| compound | symmetry | system | theory | remark | result |
|---|---|---|---|---|---|
| isolated Hf adatom on Re(0001) at an A step (square microfacet) | - | - | transition-state theory on PBEsol with r2SCAN+rVV10's prefactor | the same calculation in r2SCAN+rVV10 missed its lab check on barriers | rate per path of hopping on the terrace (25 °C) 8.2e+09 s⁻¹; rate per path of hopping on the terrace (100 °C) 2.3e+10 s⁻¹ |
| H-terminated Ge(100)-(2×1) with one H per dimer atom | - | reaction Ge-H* + Si2Cl6 → Ge-Si(SiCl3)Cl2* + HCl (ligand exchange on a hydrogen-ended surface; SiCl3 = trichlorosilyl), 1.28 nm² supercell | ωB97M-V//r2SCAN+rVV10 | not checked against measurements | activation barrier (from the adsorbed state) 1.93 eV; transition-state energy (relative to the separated reactants) 1.26 eV; reverse barrier (from the adsorbed products) 1.32 eV; overall barrier (largest rise from any state to a later one, desorption included) 1.93 eV |
| MgO | Fm-3m | B on Mg's site next to Ti on Mg's site, charge -1, spin 1, about Cs symmetry, nucleus: Ti with 6 O at 2.08 to 2.28 Å and 1 B at 2.17 Å, part of the defect and with the most spin | r2SCAN on HSE06 geometries | - | net spin on the atom (in its Voronoi cell) 1.219 electrons |
| interstitial H in amorphous In2O3 (in cells of 150 atoms) | - | structure 4, 150 atoms per cell | HSE | a learned potential made the glass; the activation energy is too high, to judge by measurements on In-Ga-Zn oxides | long-range migration barrier from the deepest site (charge +1) 1.35 eV |